DFT results

Si3H8* → SiH3SiH2SiH2* + H* on Ni-precovered, Si-terminated NiSi2(111) (15.6 Ni/nm²) (slab cell with a surface area of 1.15 nm²) was studied in harmonic transition-state theory on r2SCAN+rVV10//rev-vdW-DF2 (remark: the same calculation in rev-vdW-DF2 missed its lab check on clean surfaces' barriers; an adsorbate has partly split; an adsorbed state may be short-lived), where its log10 of the reverse rate coefficient in s⁻¹ per surface site at 300 °C, for unit coverages of the reacting species equals 5.8.
Within harmonic transition-state theory on r2SCAN+rVV10//rev-vdW-DF2, the reaction Si2H6* → 2 SiH3* on Si-terminated Mo3Si(110) precovered with 5.9 I per nm² (1.35 nm² cell) (remark: the same calculation in rev-vdW-DF2 missed its lab check on clean surfaces' barriers; an adsorbed state may be short-lived; the layer rearranges into a higher form than its reference, and a lower one may exist) is found to have a log10 of the reverse rate coefficient in s⁻¹ per surface site at 300 °C, for unit coverages of the reacting species of 2.0.
Within harmonic transition-state theory on rev-vdW-DF2, the dissociation of adsorbed CoCl2 into adsorbed CoCl and Cl on Co/Si-terminated CoSi(100) with 20.5 preadsorbed Co atoms per nm² (slab cell with a surface area of 1.17 nm²) (remark: this method missed its lab check on clean surfaces' barriers) is found to have a log10 of the reverse rate coefficient in s⁻¹ per surface site at 300 °C, for unit coverages of the reacting species of 11.4 and a log10 of the fraction of gas-phase collisions with the surface that lead to reaction at 300 °C of 0.0.
Within harmonic transition-state theory on RPBE//rev-vdW-DF2, the reaction Ir(PF3)* → Ir* + PF3* on Si-terminated IrSi(011) (axes b < a < c) precovered with 10.2 P per nm² (slab cell with a surface area of 1.57 nm²) (remark: the surface itself rearranges; the layer rearranges into a higher form than its reference, and a lower one may exist; an adsorbed state may be short-lived) is found to have a log10 of the reverse rate coefficient in s⁻¹ per surface site at 300 °C, for unit coverages of the reacting species of 13.1.